Relaxed structures from a DFT study of these cases:
- an O vacancy with added 2 F near the interface of amorphous ZrO2 on amorphous SiO2
- an O vacancy near the interface of amorphous ZrO2 on amorphous SiO2

They can include metastable forms and reference structures, such as a clean host or a free molecule. Learned potentials proposed many of the starting structures, and made any amorphous part.

A periodic cell (F2O149Si35Zr40), relaxed in r2SCAN:
226
Lattice="11 0 0 0 11 0 0 0 24.5741" pbc="T T T"
O 7.062 3.67 0.148
Zr 8.113 7.354 0.126
Si 8.039 2.345 0.222
Zr 3.304 10.731 0.237
O 1.281 3.26 0.538
O 0.794 8.641 0.467
O 7.072 1.203 0.917
Zr 4.389 7.58 0.925
O 9.367 2.776 1.081
Zr 10.684 4.634 1.152
O 1.601 0.251 1.279
O 8.8 5.723 1.296
O 6.315 7.987 1.302
Zr 10.807 10.265 1.274
O 9.077 8.674 1.461
Zr 7.313 10.047 1.53
O 3.987 0.828 1.869
O 3.38 9.207 1.934
O 9.115 0.137 2.023
Zr 2.279 2.126 2.086
O 0.629 5.947 2.335
O 4.202 3.29 2.44
O 3.459 6.667 2.485
Zr 5.707 1.906 2.675
O 7.442 2.93 2.941
O 5.855 10.765 2.931
O 0.306 1.64 3.009
Zr 7.862 4.925 2.959
O 0.272 9.128 3.004
Zr 9.342 1.903 3.15
O 9.841 4.16 3.216
Zr 1.72 7.659 3.279
O 1.769 3.651 3.412
O 5.915 5.402 3.444
O 7.64 9.21 3.394
Zr 3.725 10.442 3.547
Zr 3.89 4.958 3.631
Zr 9.429 8.304 3.583
O 2.646 1.074 3.981
O 8.283 6.613 4.045
O 8.281 0.606 4.44
Zr 0.357 5.075 4.396
O 10.977 7.146 4.584
O 2.769 8.793 4.574
O 5.499 1.677 4.654
O 2.233 6.01 4.655
Zr 6.712 10.194 4.9
Zr 1.184 2.071 5.03
O 10.031 2.399 5.23
O 7.56 4.385 5.311
O 4.708 10.243 5.269
O 3.909 3.851 5.355
Zr 6.601 6.274 5.404
O 6.178 8.248 5.409
O 9.316 9.019 5.511
O 0.333 0.209 5.61
O 4.57 6.272 5.622
O 1.282 3.935 5.875
O 10.123 5.312 6.09
Zr 9.297 0.355 6.174
Zr 4.22 8.381 6.231
Zr 4.518 2.155 6.349
Zr 8.933 3.661 6.518
Zr 9.929 7.297 6.615
O 2.459 1.607 6.677
Zr 2.833 5.185 6.655
O 7.386 10.623 6.792
O 7.891 6.686 6.987
Zr 1.077 10.163 7.126
O 0.723 8.159 7.234
O 8.47 1.824 7.278
O 3.001 9.798 7.293
O 4.964 0.567 7.604
O 6.023 2.851 7.623
O 3.234 7.023 7.58
O 10.043 10.34 7.832
O 3.483 3.677 7.985
O 5.175 8.715 8.007
O 1.309 5.47 8.105
O 0.078 2.972 8.159
Zr 6.856 0.924 8.315
O 8.837 4.305 8.444
O 5.691 5.729 8.447
Zr 1.89 2.262 8.608
O 9.901 6.78 8.656
O 1.217 0.299 8.801
Zr 7.764 6.041 8.96
Zr 1.708 7.337 8.989
Zr 3.992 10.428 9.032
Zr 5.204 3.86 9.289
Zr 10.767 4.639 9.25
Zr 4.862 7.394 9.46
O 3.489 1.419 9.633
O 3.153 8.654 9.7
O 6.067 10.427 9.705
O 8.484 0.949 9.78
Zr 10.246 10.653 9.833
O 0.415 8.799 9.929
O 6.94 7.564 9.991
O 3.361 6.115 10.131
O 6.03 2.105 10.163
O 6.966 4.475 10.225
O 1.438 3.53 10.408
F 9.124 5.839 10.637
O 0.807 6.148 10.612
Zr 8.003 2.769 10.731
O 9.023 9.191 10.794
O 9.88 3.489 10.867
Zr 10.308 7.564 11.022
O 4.072 3.763 11.09
Zr 7.015 9.393 11.103
O 0.021 0.807 11.183
O 3.859 10.661 11.431
O 5.088 8.373 11.465
Zr 4.21 1.748 11.565
Zr 2.513 5.056 11.576
Zr 0.284 2.559 11.985
Si 4.134 9.363 12.34
O 7.303 10.864 12.376
O 2.402 1.999 12.546
O 7.949 2.37 12.639
F 8.928 6.564 12.745
O 0.131 7.909 12.766
O 5.473 1.653 13.067
O 0.819 4.362 13.126
O 2.886 8.711 13.148
Si 7.011 1.186 13.248
O 3.351 5.861 13.227
O 7.215 8.246 13.348
O 5.119 9.815 13.592
O 0.282 1.838 13.885
Si 1.834 1.47 14.01
Si 8.296 7.26 14.037
O 2.065 10.905 14.16
Si 0.015 7.692 14.356
Si 5.995 8.733 14.389
O 9.461 4.235 14.472
Si 2.354 9.389 14.536
Si 0.081 4.601 14.575
Si 4.2 6.047 14.574
O 5.19 7.358 14.573
O 7.358 0.916 14.801
O 5.015 4.656 14.829
O 0.264 6.188 14.84
O 9.468 8.057 14.773
O 7.639 6.087 14.888
O 2.706 2.241 15.104
O 1.028 8.682 15.098
Si 8.334 4.747 15.527
O 6.854 9.422 15.588
O 3.42 9.338 15.758
O 0.582 3.886 15.94
O 7.122 3.786 16.022
O 3.362 6.294 15.961
Si 7.535 10.882 16.004
Si 5.503 3.934 16.204
O 4.827 2.49 16.515
O 9.082 10.917 16.503
Si 3.273 2.043 16.599
O 9.196 5.203 16.801
O 0.164 1.483 17.047
O 2.98 0.539 17.086
Si 3.31 9.978 17.245
O 6.725 0.36 17.311
Si 0.752 3.003 17.279
O 4.986 4.862 17.447
Si 4.112 6.238 17.404
O 2.353 2.964 17.567
O 5.215 7.412 17.615
Si 9.886 0.7 17.684
O 4.68 9.921 18.021
O 2.317 9.092 18.157
Si 8.868 5.709 18.288
O 7.538 6.572 18.263
O 9.037 1.863 18.476
Si 6.106 10.427 18.458
O 0.023 3.551 18.63
O 3.023 6.505 18.569
Si 6.386 7.557 18.729
O 6.965 9.073 18.721
O 10.1 6.617 18.759
O 10.275 10.614 18.824
O 8.61 4.405 19.201
Si 9.604 3.14 19.32
Si 2.552 7.914 19.258
O 5.945 0.28 19.796
O 1.154 7.679 19.957
Si 10.626 7.272 20.125
O 5.885 7.129 20.212
Si 9.845 10.23 20.343
O 3.615 8.373 20.41
O 9.809 8.624 20.493
O 8.383 10.793 20.722
O 9.676 2.836 20.923
Si 6.983 0.545 20.984
O 7.179 2.134 21.078
O 10.477 6.156 21.293
Si 4.729 7.553 21.272
O 10.924 10.914 21.338
Si 8.37 2.862 21.892
O 3.99 6.257 21.895
O 6.295 0.007 22.334
O 7.862 4.338 22.302
O 5.443 8.496 22.407
O 1.113 7.466 22.744
Si 0.449 0.318 22.803
O 1.022 1.85 22.79
Si 10.743 6.547 22.846
O 2.644 4.08 22.943
O 5.242 4.202 22.912
Si 3.91 5.125 23.073
O 1.733 10.249 23.115
Si 6.143 9.703 23.247
O 8.561 2.03 23.281
Si 6.713 4.62 23.426
O 9.515 7.438 23.352
Si 2.022 2.776 23.692
Si 1.635 8.639 23.689
O 6.754 6.16 23.829
O 10.901 5.309 23.872
O 10.436 0.003 23.992
O 3.215 8.594 24.044
O 7.538 9.324 23.981
O 3.147 1.751 24.264
O 3.925 5.905 24.483
O 5.27 10.134 24.564

A periodic cell (F2O149Si35Zr40), relaxed in r2SCAN:
226
Lattice="11 0 0 0 11 0 0 0 24.5741" pbc="T T T"
O 7.062 3.67 0.148
Zr 8.112 7.354 0.125
Si 8.039 2.345 0.222
Zr 3.303 10.73 0.238
O 1.28 3.261 0.537
O 0.795 8.64 0.468
O 7.072 1.203 0.917
Zr 4.389 7.579 0.925
O 9.367 2.776 1.081
Zr 10.683 4.635 1.151
O 1.6 0.252 1.279
O 8.8 5.723 1.295
O 6.314 7.987 1.302
Zr 10.807 10.265 1.274
O 9.077 8.674 1.461
Zr 7.313 10.047 1.53
O 3.987 0.828 1.869
O 3.379 9.207 1.934
O 9.115 0.137 2.023
Zr 2.279 2.126 2.085
O 0.628 5.947 2.335
O 4.202 3.29 2.44
O 3.458 6.667 2.485
Zr 5.706 1.906 2.675
O 7.441 2.93 2.941
O 5.855 10.765 2.931
O 0.306 1.641 3.009
Zr 7.861 4.925 2.958
O 0.271 9.128 3.005
Zr 9.342 1.904 3.149
O 9.84 4.16 3.216
Zr 1.719 7.659 3.279
O 1.77 3.652 3.411
O 5.914 5.402 3.443
O 7.639 9.21 3.393
Zr 3.724 10.442 3.547
Zr 3.889 4.958 3.631
Zr 9.429 8.305 3.583
O 2.646 1.075 3.981
O 8.283 6.613 4.045
O 8.28 0.606 4.44
Zr 0.356 5.076 4.396
O 10.976 7.146 4.584
O 2.768 8.793 4.574
O 5.499 1.677 4.654
O 2.232 6.01 4.655
Zr 6.712 10.195 4.9
Zr 1.183 2.071 5.03
O 10.031 2.4 5.23
O 7.558 4.385 5.311
O 4.707 10.243 5.269
O 3.908 3.851 5.355
Zr 6.6 6.274 5.403
O 6.178 8.249 5.409
O 9.315 9.02 5.511
O 0.333 0.209 5.609
O 4.569 6.273 5.622
O 1.282 3.935 5.875
O 10.122 5.312 6.09
Zr 9.297 0.356 6.174
Zr 4.22 8.381 6.231
Zr 4.518 2.155 6.349
Zr 8.931 3.661 6.518
Zr 9.928 7.298 6.615
O 2.459 1.607 6.677
Zr 2.831 5.186 6.655
O 7.386 10.623 6.792
O 7.89 6.685 6.987
Zr 1.076 10.163 7.125
O 0.722 8.159 7.235
O 8.469 1.824 7.277
O 3.001 9.797 7.294
O 4.964 0.567 7.604
O 6.023 2.851 7.623
O 3.233 7.023 7.58
O 10.043 10.342 7.832
O 3.482 3.678 7.985
O 5.175 8.715 8.008
O 1.307 5.47 8.105
O 0.078 2.972 8.16
Zr 6.856 0.925 8.314
O 8.837 4.305 8.443
O 5.69 5.729 8.449
Zr 1.889 2.262 8.607
O 9.899 6.782 8.656
O 1.217 0.299 8.8
Zr 7.764 6.041 8.96
Zr 1.708 7.337 8.989
Zr 3.991 10.428 9.032
Zr 5.204 3.86 9.289
Zr 10.766 4.64 9.251
Zr 4.862 7.394 9.461
O 3.489 1.419 9.633
O 3.153 8.654 9.7
O 6.067 10.427 9.705
O 8.484 0.95 9.78
Zr 10.247 10.653 9.832
O 0.414 8.8 9.928
O 6.94 7.564 9.992
O 3.361 6.115 10.131
O 6.03 2.105 10.164
O 6.967 4.475 10.225
O 1.438 3.53 10.408
F 9.124 5.837 10.637
O 0.807 6.149 10.611
Zr 8.003 2.769 10.731
O 9.023 9.192 10.794
O 9.879 3.488 10.868
Zr 10.306 7.564 11.02
O 4.072 3.764 11.09
Zr 7.015 9.394 11.102
O 0.021 0.808 11.182
O 3.859 10.661 11.432
O 5.088 8.373 11.465
Zr 4.209 1.748 11.564
Zr 2.513 5.057 11.576
Zr 0.284 2.559 11.984
Si 4.134 9.363 12.341
O 7.3 10.864 12.376
O 2.403 1.999 12.547
O 7.948 2.37 12.64
F 8.925 6.563 12.744
O 0.129 7.906 12.765
O 5.472 1.653 13.067
O 0.819 4.363 13.126
O 2.886 8.71 13.148
Si 7.009 1.186 13.248
O 3.35 5.861 13.228
O 7.214 8.247 13.349
O 5.118 9.815 13.594
O 0.281 1.838 13.885
Si 1.833 1.469 14.01
Si 8.296 7.26 14.037
O 2.063 10.904 14.159
Si 0.015 7.691 14.356
Si 5.994 8.734 14.39
O 9.462 4.236 14.471
Si 2.354 9.389 14.536
Si 0.082 4.601 14.575
Si 4.2 6.047 14.575
O 5.19 7.358 14.573
O 7.356 0.916 14.801
O 5.016 4.656 14.829
O 0.265 6.188 14.841
O 9.468 8.056 14.772
O 7.639 6.087 14.889
O 2.706 2.238 15.105
O 1.028 8.681 15.098
Si 8.334 4.747 15.526
O 6.853 9.423 15.589
O 3.419 9.339 15.758
O 0.583 3.886 15.939
O 7.122 3.785 16.019
O 3.364 6.294 15.962
Si 7.533 10.883 16.004
Si 5.504 3.933 16.203
O 4.827 2.49 16.515
O 9.081 10.918 16.503
Si 3.273 2.042 16.6
O 9.196 5.2 16.801
O 0.164 1.483 17.047
O 2.981 0.539 17.09
Si 3.309 9.978 17.246
O 6.723 0.36 17.311
Si 0.753 3.002 17.278
O 4.988 4.861 17.447
Si 4.116 6.238 17.405
O 2.353 2.964 17.566
O 5.22 7.41 17.615
Si 9.886 0.701 17.684
O 4.681 9.917 18.021
O 2.316 9.091 18.158
Si 8.872 5.709 18.289
O 7.546 6.576 18.265
O 9.037 1.864 18.476
Si 6.105 10.427 18.458
O 0.024 3.55 18.63
O 3.027 6.505 18.57
Si 6.389 7.557 18.73
O 6.966 9.075 18.721
O 10.107 6.614 18.758
O 10.275 10.615 18.823
O 8.613 4.406 19.203
Si 9.604 3.14 19.32
Si 2.555 7.913 19.259
O 5.944 0.279 19.796
O 1.159 7.674 19.96
Si 10.63 7.271 20.124
O 5.887 7.129 20.212
Si 9.846 10.229 20.342
O 3.619 8.374 20.41
O 9.812 8.623 20.489
O 8.383 10.791 20.722
O 9.677 2.834 20.923
Si 6.983 0.544 20.983
O 7.181 2.133 21.076
O 10.476 6.156 21.293
Si 4.731 7.553 21.273
O 10.924 10.913 21.338
Si 8.371 2.861 21.892
O 3.991 6.257 21.895
O 6.295 0.008 22.334
O 7.862 4.337 22.301
O 5.444 8.496 22.407
O 1.112 7.466 22.744
Si 0.448 0.317 22.803
O 1.022 1.849 22.789
Si 10.742 6.547 22.846
O 2.644 4.08 22.943
O 5.242 4.202 22.911
Si 3.911 5.125 23.073
O 1.733 10.248 23.115
Si 6.143 9.704 23.248
O 8.561 2.029 23.281
Si 6.714 4.62 23.425
O 9.515 7.439 23.351
Si 2.022 2.776 23.692
Si 1.635 8.639 23.689
O 6.754 6.16 23.828
O 10.9 5.309 23.871
O 10.435 0.002 23.992
O 3.215 8.594 24.044
O 7.538 9.325 23.982
O 3.146 1.752 24.265
O 3.925 5.905 24.483
O 5.27 10.135 24.564

A periodic cell (F2O149Si35Zr40), relaxed in r2SCAN:
226
Lattice="11 0 0 0 11 0 0 0 24.5741" pbc="T T T"
O 7.001 3.701 0.084
Zr 8.038 7.367 0.111
Si 7.96 2.383 0.209
Zr 3.285 10.804 0.245
O 0.736 8.752 0.542
O 1.212 3.278 0.558
Zr 4.317 7.608 0.907
O 7.016 1.271 0.972
O 9.282 2.809 1.082
Zr 10.609 4.642 1.18
O 6.236 8.004 1.222
O 1.609 0.331 1.283
O 9.018 8.752 1.397
Zr 10.784 10.432 1.356
O 8.703 5.867 1.489
Zr 7.234 10.107 1.503
O 3.985 0.904 1.898
O 3.369 9.273 1.955
O 9.006 0.151 2.081
Zr 2.253 2.172 2.115
O 0.627 5.94 2.299
O 3.459 6.702 2.508
O 4.167 3.383 2.553
Zr 5.665 1.981 2.797
O 0.183 1.565 2.967
O 7.382 3.049 3.044
O 0.204 9.204 3.005
O 5.853 10.82 3.004
Zr 9.234 1.932 3.175
O 9.814 4.162 3.249
Zr 7.879 5.052 3.218
Zr 1.682 7.731 3.243
O 7.492 9.101 3.315
O 1.609 3.59 3.439
Zr 9.338 8.329 3.418
Zr 3.758 10.485 3.566
O 5.956 5.457 3.733
Zr 3.949 5.079 3.753
O 2.572 1.057 3.996
Zr 0.364 5.09 4.363
O 8.388 6.67 4.356
O 10.943 7.217 4.446
O 8.161 0.641 4.472
O 2.756 8.809 4.552
O 5.294 1.716 4.73
O 2.185 6.051 4.659
Zr 1.104 2.051 5.028
Zr 6.768 10.046 4.955
O 9.963 2.38 5.28
O 4.759 10.139 5.278
O 3.751 3.827 5.402
O 9.148 9.161 5.358
O 0.22 0.189 5.536
O 7.654 4.413 5.583
O 6.213 8.106 5.571
O 4.464 6.227 5.652
O 1.174 3.916 5.881
Zr 6.541 6.139 5.882
O 10.155 5.396 6.044
Zr 9.206 0.452 6.204
Zr 4.186 8.323 6.204
Zr 9.855 7.415 6.26
Zr 4.332 2.155 6.451
Zr 9.143 3.707 6.699
Zr 2.72 5.139 6.706
O 2.251 1.503 6.767
O 7.381 10.65 6.864
O 0.426 8.343 7.108
Zr 1.075 10.384 7.132
O 8.134 6.826 7.177
O 8.355 1.932 7.325
O 2.808 9.456 7.369
O 4.836 0.51 7.609
O 5.809 2.853 7.699
O 3.336 6.928 7.663
O 1.099 5.763 7.947
O 5.123 8.818 7.966
O 10.22 10.799 7.965
O 3.302 3.709 8.075
O 5.907 5.756 8.088
O 0.186 3.166 8.251
Zr 6.731 0.992 8.365
O 8.929 4.314 8.65
Zr 1.693 7.622 8.684
O 1.748 0.16 8.917
Zr 1.799 2.205 8.957
Zr 7.826 6.084 9.072
Zr 3.836 10.456 9.067
Zr 5.124 3.961 9.39
Zr 10.95 4.828 9.426
Zr 4.908 7.442 9.373
O 9.766 6.597 9.639
O 0.455 8.988 9.648
O 3.659 1.619 9.709
O 6.026 10.545 9.749
O 8.525 1.075 9.825
O 3.2 8.559 9.787
O 6.909 7.601 9.945
Zr 10.259 10.821 9.998
O 3.956 5.776 10.069
O 6.148 2.264 10.196
O 6.915 4.658 10.287
O 1.228 6.464 10.452
O 8.975 9.209 10.54
O 0.289 1.452 10.579
Zr 8.12 2.95 10.621
O 1.504 3.805 10.569
Zr 7.051 9.431 11.044
O 9.908 3.928 11.102
Zr 10.618 7.888 11.071
O 4.124 3.741 11.323
O 5.115 8.388 11.399
O 3.831 10.673 11.411
Zr 2.745 5.257 11.566
Zr 4.297 1.754 11.664
F 10.896 9.89 11.903
Zr 0.285 2.797 12.108
F 8.859 6.605 12.128
Si 4.146 9.347 12.278
O 7.494 10.81 12.391
O 8.185 2.344 12.505
O 2.418 1.961 12.55
O 0.397 7.186 12.78
O 5.697 1.639 13.045
O 2.877 8.682 13.04
O 7.219 8.164 13.124
Si 7.247 1.188 13.182
O 3.47 5.978 13.289
O 0.938 4.29 13.436
O 5.153 9.764 13.533
Si 8.294 7.046 13.577
O 0.243 1.68 13.777
Si 1.816 1.386 13.966
O 2.117 10.845 14.146
O 7.667 5.775 14.297
Si 0.075 7.407 14.326
Si 6.125 8.715 14.269
O 9.469 7.742 14.396
Si 2.291 9.299 14.432
Si 4.332 6.081 14.639
O 5.372 7.349 14.638
O 7.618 0.965 14.748
O 9.598 4.135 14.726
O 5.067 4.641 14.835
Si 0.198 4.526 14.873
O 0.901 8.652 14.901
O 2.614 2.164 15.126
O 0.358 6.102 15.214
Si 8.304 4.787 15.444
O 7.058 9.424 15.381
O 3.322 9.134 15.666
Si 7.709 10.853 15.895
O 7.168 3.777 16.004
O 3.547 6.312 16.057
O 0.635 3.775 16.23
Si 5.546 3.846 16.17
O 4.909 2.367 16.33
Si 3.373 1.906 16.526
O 9.232 10.8 16.465
O 8.799 5.724 16.662
O 3.2 0.383 16.98
O 0.35 1.276 17.116
Si 3.403 9.809 17.129
O 6.83 0.244 17.193
Si 0.937 2.774 17.453
O 4.978 4.65 17.476
Si 4.307 6.137 17.488
O 2.546 2.75 17.637
Si 10.023 0.523 17.686
O 5.601 7.093 17.68
O 4.857 9.612 17.74
O 2.409 9.061 18.158
Si 8.959 5.707 18.265
Si 6.195 10.267 18.296
O 9.166 1.673 18.473
O 10.324 6.444 18.697
O 3.261 6.541 18.653
O 7.114 8.982 18.671
O 8.829 4.203 18.803
O 10.352 10.43 18.832
O 0.255 3.228 18.853
Si 6.559 7.477 18.924
O 7.795 6.497 18.993
Si 9.713 2.967 19.297
Si 2.64 7.916 19.288
O 5.931 0.126 19.625
O 1.244 7.591 19.955
Si 10.717 7.164 20.09
Si 9.84 10.106 20.34
O 5.853 7.265 20.357
O 3.596 8.477 20.487
O 9.867 8.497 20.466
O 8.346 10.644 20.648
Si 6.937 0.404 20.848
O 9.58 2.807 20.908
O 7.131 1.992 20.973
O 10.53 6.101 21.307
Si 4.651 7.608 21.369
O 10.823 10.872 21.383
Si 8.247 2.783 21.834
O 3.873 6.29 21.894
O 7.699 4.261 22.172
O 6.203 10.897 22.188
O 5.322 8.451 22.597
Si 0.368 0.347 22.824
O 0.949 1.878 22.788
O 1.029 7.518 22.825
O 5.133 4.232 22.892
Si 10.672 6.574 22.855
O 2.533 4.125 22.953
Si 3.809 5.155 23.069
O 1.661 10.3 23.14
O 8.442 2.014 23.261
O 9.415 7.454 23.299
Si 6.087 9.721 23.259
Si 6.633 4.615 23.353
Si 1.943 2.805 23.7
O 6.759 6.151 23.747
Si 1.548 8.712 23.749
O 10.767 5.352 23.919
O 10.381 0.083 24.048
O 7.493 9.371 23.977
O 3.136 8.669 24.086
O 3.102 1.808 24.253
O 3.854 5.939 24.475
O 5.263 10.264 24.567

A periodic cell (F2O149Si35Zr40), relaxed in r2SCAN:
226
Lattice="11 0 0 0 11 0 0 0 24.5741" pbc="T T T"
O 7.049 3.707 0.107
Zr 8.07 7.356 0.13
Si 8.02 2.393 0.219
Zr 3.29 10.787 0.224
O 1.258 3.277 0.549
O 0.758 8.736 0.495
O 7.047 1.266 0.931
Zr 4.35 7.617 0.899
O 9.328 2.814 1.113
Zr 10.658 4.642 1.195
O 6.271 7.992 1.245
O 1.608 0.325 1.257
Zr 10.795 10.387 1.323
O 9.059 8.748 1.389
O 8.751 5.862 1.511
Zr 7.27 10.085 1.484
O 3.99 0.884 1.876
O 9.037 0.155 2.045
O 3.351 9.249 1.953
Zr 2.262 2.155 2.108
O 0.664 5.928 2.325
O 4.193 3.378 2.505
O 3.492 6.697 2.496
Zr 5.692 1.966 2.701
O 5.863 10.787 2.944
O 0.215 1.545 3.002
O 7.409 3.031 3.024
O 0.241 9.16 2.987
Zr 9.268 1.915 3.188
Zr 7.92 5.018 3.224
O 9.853 4.154 3.277
Zr 1.728 7.706 3.263
O 7.545 9.094 3.301
O 1.627 3.572 3.438
Zr 9.378 8.294 3.427
Zr 3.757 10.471 3.552
Zr 3.998 5.064 3.714
O 5.995 5.468 3.716
O 2.587 1.043 3.972
O 8.216 0.615 4.446
Zr 0.394 5.061 4.411
O 8.398 6.649 4.377
O 10.975 7.174 4.479
O 5.378 1.688 4.634
O 2.774 8.796 4.585
O 2.234 6.021 4.655
Zr 6.752 10.081 4.886
Zr 1.127 2.027 5.023
O 9.974 2.372 5.308
O 9.236 9.119 5.334
O 4.747 10.182 5.275
O 3.873 3.861 5.37
O 0.257 0.194 5.63
O 7.676 4.408 5.596
O 6.223 8.161 5.574
O 4.514 6.286 5.657
Zr 6.582 6.176 5.822
O 1.284 3.897 5.889
O 10.197 5.35 6.129
Zr 9.195 0.405 6.228
Zr 9.884 7.385 6.29
Zr 4.224 8.385 6.27
Zr 4.476 2.152 6.372
O 2.397 1.558 6.681
Zr 2.819 5.179 6.665
O 7.314 10.69 6.746
Zr 9.122 3.647 6.763
O 8.126 6.853 7.155
O 0.518 8.15 7.199
Zr 0.946 10.232 7.198
O 8.493 1.829 7.506
O 2.807 9.591 7.47
O 4.845 0.53 7.618
O 5.904 2.882 7.599
O 3.312 6.989 7.618
O 9.995 10.33 7.844
O 3.453 3.708 8.016
O 0.058 3.139 8.131
O 1.265 5.593 8.068
O 5.932 5.786 8.139
O 5.145 8.802 8.062
Zr 6.71 0.897 8.39
Zr 1.868 2.326 8.567
O 8.862 4.34 8.697
O 1.039 0.478 8.808
Zr 1.743 7.479 8.808
Zr 7.845 6.169 9.066
Zr 3.873 10.401 9.128
Zr 5.266 4.01 9.309
Zr 10.889 4.734 9.409
O 9.828 6.617 9.523
Zr 4.964 7.439 9.525
O 8.122 10.836 9.539
O 3.41 1.398 9.648
O 3.221 8.483 9.837
O 0.536 8.961 9.788
O 7.054 7.773 9.934
O 5.723 10.684 9.905
Zr 10.152 10.807 9.874
O 6.431 2.335 10.011
O 3.927 5.767 10.063
O 1.403 3.499 10.412
O 6.902 4.855 10.39
O 9.655 1.746 10.578
O 1.214 6.271 10.557
Zr 8.135 3.186 10.844
Zr 7.217 9.655 10.947
O 4.11 3.584 11.089
Zr 10.614 7.765 11.068
O 9.319 9.302 11.139
O 9.945 4.163 11.213
F 0.511 0.428 11.402
O 5.187 8.431 11.441
Zr 2.684 5.028 11.518
O 3.63 10.568 11.483
Zr 4.062 1.616 11.616
Zr 0.149 2.531 11.904
O 7.407 0.028 12.343
F 8.956 6.631 12.295
Si 4.178 9.323 12.348
O 2.31 1.923 12.546
O 7.811 2.621 12.688
O 0.458 7.625 12.821
O 5.424 1.622 13.02
O 0.905 4.204 13.136
O 3.452 5.903 13.128
Si 7 1.312 13.222
O 7.33 8.296 13.208
O 2.994 8.642 13.234
O 5.201 9.848 13.54
Si 8.376 7.182 13.714
O 0.143 1.753 13.773
Si 1.691 1.359 13.974
O 1.872 10.786 14.137
Si 6.133 8.763 14.27
O 9.523 4.165 14.425
Si 0.161 7.481 14.384
O 7.689 5.962 14.475
Si 4.295 6.114 14.486
O 5.327 7.385 14.488
Si 0.146 4.456 14.566
O 9.568 7.828 14.555
Si 2.349 9.324 14.563
O 5.048 4.691 14.733
O 7.361 1.005 14.774
O 0.411 6.009 14.937
O 2.587 2.091 15.085
O 1.084 8.529 15.167
Si 8.348 4.757 15.373
O 6.965 9.45 15.481
O 3.432 9.4 15.764
O 0.526 3.702 15.944
O 7.137 3.826 15.933
O 3.449 6.379 15.865
Si 7.55 10.926 15.939
Si 5.516 3.954 16.102
O 4.817 2.51 16.346
Si 3.285 2.026 16.537
O 9.088 10.937 16.474
O 9.11 5.38 16.648
O 0.242 1.359 17.123
O 6.682 0.346 17.233
O 3.087 0.563 17.157
Si 0.791 2.899 17.304
Si 4.167 6.272 17.325
Si 3.331 9.988 17.266
O 4.982 4.858 17.356
O 2.399 2.96 17.525
O 5.314 7.392 17.556
Si 9.906 0.629 17.695
O 4.696 9.837 18.049
Si 8.884 5.702 18.206
O 2.292 9.128 18.156
O 7.582 6.575 18.38
Si 6.12 10.416 18.41
O 9.067 1.795 18.484
O 3.074 6.558 18.483
O 0.069 3.473 18.644
O 10.148 6.534 18.74
Si 6.417 7.578 18.728
O 7.017 9.088 18.68
O 10.235 10.518 18.825
O 8.632 4.339 19.028
Si 2.55 7.922 19.222
Si 9.62 3.1 19.288
O 5.969 0.288 19.737
O 1.172 7.605 19.931
Si 10.642 7.209 20.111
O 5.856 7.197 20.202
O 3.577 8.396 20.401
Si 9.822 10.169 20.356
O 9.829 8.562 20.498
O 8.355 10.717 20.745
O 9.657 2.866 20.902
Si 6.973 0.515 20.959
O 7.19 2.098 21.064
O 10.49 6.126 21.314
Si 4.688 7.579 21.259
O 10.871 10.908 21.351
Si 8.354 2.865 21.873
O 3.954 6.268 21.861
O 7.808 4.338 22.238
O 6.235 10.997 22.293
O 5.378 8.496 22.43
Si 0.405 0.35 22.806
O 0.984 1.882 22.785
O 1.063 7.496 22.792
O 2.593 4.119 22.945
O 5.197 4.223 22.897
Si 10.696 6.567 22.863
Si 3.871 5.153 23.053
O 1.694 10.292 23.112
Si 6.102 9.71 23.233
O 8.563 2.07 23.283
O 9.453 7.455 23.331
Si 6.682 4.632 23.38
Si 1.99 2.803 23.689
Si 1.582 8.695 23.71
O 6.756 6.17 23.781
O 10.806 5.346 23.926
O 10.41 0.064 24.02
O 7.5 9.336 23.959
O 3.168 8.652 24.053
O 3.139 1.787 24.229
O 3.896 5.95 24.454
O 5.257 10.173 24.564
